Simulation summary

Mg2NbN3 (C2/c), Ti on Nb's site by HSE06 (remark: further charges may be stable) -> acceptor ionization energy (−/0) 0.02 eV, (−/0) CTL below the CBM 2.29 eV
monoclinic Hf₃O₃N₂ (No. 8), V_O, 2a site at (0.81, 0, 0.32) by HSE06 (remark: further charges may be stable) -> (+/2+) CTL above the VBM 2.23 eV, (+/2+) CTL below the CBM 2.20 eV, (0/+) CTL above the VBM 2.94 eV, donor ionization energy (0/+) 1.49 eV
orthorhombic ordered Bi₂Se₁.₅S₁.₅ (No. 26), S_Bi, on the 2b lattice site at 0.5, 0.21, 0.65 by r2SCAN+rVV10 with HSE06 band edges (remark: further charges may be stable) -> (−/+) CTL above the VBM 0.95 eV, (−/+) CTL below the CBM 0.73 eV
tetragonal MgZnSn₂As₄ (No. 82), V_Zn by r2SCAN+rVV10 with HSE06 band edges (remark: further charges may be stable) -> (2−/0) CTL above the VBM 0.33 eV, (2−/0) CTL below the CBM 0.65 eV
monoclinic NdCuS₂ (No. 14), N_S, on the 4e position, fractional coordinates 0.09, 0.73, 0.5 by HSE06 (remark: further charges may be stable; 4f levels left out) -> (−/+) CTL above the VBM 0.10 eV, (−/+) CTL below the CBM 1.97 eV
monoclinic BaAg₂PdF₆ (No. 12), O_F, 8j site at (0.08, 0.26, 0.37) by HSE06 -> (0/+) CTL above the VBM 0.35 eV, donor ionization energy (0/+) 2.94 eV, acceptor ionization energy (−/0) 1.55 eV, (−/0) CTL below the CBM 1.74 eV
orthorhombic HfP₂S₆ (No. 43), V_P by HSE06 -> (0/+) CTL above the VBM 1.33 eV, donor ionization energy (0/+) 1.92 eV, acceptor ionization energy (−/0) 1.74 eV, (−/0) CTL below the CBM 1.51 eV
Ca2Sb2S5 (P21/c), Sn on Sb's site, site 4e at 0.12 0.74 0.57 by HSE06 -> (0/+) CTL above the VBM 0.33 eV, donor ionization energy (0/+) 1.81 eV, acceptor ionization energy (−/0) 0.68 eV, (−/0) CTL below the CBM 1.47 eV
Si, Zn_Si–Siᵢ complex by HSE06 (remark: Zn_Si–Si_i(+2) has rearranged away from the named sites; Zn_Si–Si_i(+1) has rearranged away from the named sites) -> (+/2+) CTL above the VBM 0.32 eV, (+/2+) CTL below the CBM 0.82 eV
Ca5Si2O8(CO3) (P21/c), interstitial Ca by r2SCAN with HSE06 band edges (remark: further charges may be stable) -> (+/2+) CTL above the VBM 3.96 eV, (+/2+) CTL below the CBM 2.43 eV, (0/+) CTL above the VBM 4.09 eV, donor ionization energy (0/+) 2.30 eV
monoclinic Ba₂GeTe₂Se₂ (No. 11), V_Te, on the 2e position, fractional coordinates 0.61, 0.25, 0.91 by DD-RSH-CAM (remark: further charges may be stable) -> (+/2+) CTL above the VBM 0.21 eV, (+/2+) CTL below the CBM 1.72 eV, (0/+) CTL above the VBM 0.43 eV, donor ionization energy (0/+) 1.50 eV
CaCuSF (P4/nmm), S vacancy by HSE06 -> (+/2+) CTL above the VBM 0.45 eV, (+/2+) CTL below the CBM 2.44 eV, (0/+) CTL above the VBM 0.53 eV, donor ionization energy (0/+) 2.37 eV, acceptor ionization energy (−/0) 2.83 eV, (−/0) CTL below the CBM 0.07 eV
tetragonal K₂MgH₄ (No. 139), Mn_Mg by DD-RSH-CAM -> (0/3+) CTL above the VBM 1.06 eV, (0/3+) CTL below the CBM 5.05 eV
zinc blende CdS (No. 216), Li_Cd by r2SCAN with HSE06 band edges (remark: further charges may be stable) -> (−/+) CTL above the VBM 0.31 eV, (−/+) CTL below the CBM 1.80 eV
monoclinic Al₇BN₈ (No. 8), Mg_Al, on the 4b lattice site at 0.34, 0.24, 0.17 by HSE06 -> (+/2+) CTL above the VBM 1.06 eV, (+/2+) CTL below the CBM 3.99 eV, (−/+) CTL above the VBM 1.11 eV, (−/+) CTL below the CBM 3.95 eV
rhombohedral ordered ZnSe₀.₇₅S₀.₂₅ (No. 160), S_Zn, 3a site at (0, 0, 0) by r2SCAN with HSE06 band edges -> (0/+) CTL above the VBM 0.38 eV, donor ionization energy (0/+) 2.09 eV, (2−/0) CTL above the VBM 1.43 eV, (2−/0) CTL below the CBM 1.04 eV
SnTaO3 (C2), interstitial H by HSE06 -> (0/+) CTL above the VBM 0.06 eV, donor ionization energy (0/+) 0.00 eV
monoclinic Ag₆W₃O₈(TeO₃)₄ (No. 15), N_O, 8f lattice site located at 0.23, 0.41, 0.45 by r2SCAN with HSE06 band edges -> acceptor ionization energy (−/0) 0.95 eV, (−/0) CTL below the CBM 2.93 eV
monoclinic C₉H₇NO₄Zn (No. 15), V_O, 8f lattice site located at 0.06, 0.1, 0.57 by DD-RSH-CAM -> (+/2+) CTL above the VBM 1.50 eV, (+/2+) CTL below the CBM 4.89 eV, (0/+) CTL above the VBM 3.27 eV, donor ionization energy (0/+) 3.12 eV, acceptor ionization energy (−/0) 5.54 eV, (−/0) CTL below the CBM 0.85 eV
W3Se4S2 (P-6m2), S on W's site, site 2h at 1/3 2/3 0.32 by r2SCAN+rVV10 with HSE06 band edges (remark: further charges may be stable; The perfect crystal gains by a distortion that a defect or a carrier set off in another calculation, so it is probably unstable at 0 K, and these numbers are for the undistorted form) -> (0/+) CTL above the VBM 0.21 eV, donor ionization energy (0/+) 0.87 eV, acceptor ionization energy (−/0) 1.00 eV, (−/0) CTL below the CBM 0.07 eV
wurtzite AlN (P63mc), C on N's site next to Zr on Al's site by r²SCAN (remark: at or just beyond a band edge in HSE06) -> (2−/−) CTL above the VBM 5.31 eV
CuZn2AlS4 (I-42m), Dy on Cu's site by HSE06 (remark: further charges may be stable; 4f levels left out) -> (0/2+) CTL above the VBM 2.25 eV, (0/2+) CTL below the CBM 0.83 eV, (2−/0) CTL above the VBM 3.03 eV, (2−/0) CTL below the CBM 0.05 eV
luzonite-type In₀.₂₅Ga₀.₇₅N, V_N by DD-RSH-CAM -> (2+/3+) CTL above the VBM 0.48 eV, (2+/3+) CTL below the CBM 1.91 eV, (+/2+) CTL above the VBM 0.59 eV, (+/2+) CTL below the CBM 1.80 eV, (0/+) CTL above the VBM 2.38 eV, donor ionization energy (0/+) 0.02 eV
zinc blende BN, S_N by HSE06 (remark: at or just beyond a band edge in HSE06) -> (−/+) CTL above the VBM 5.89 eV, (−/+) CTL below the CBM -0.09 eV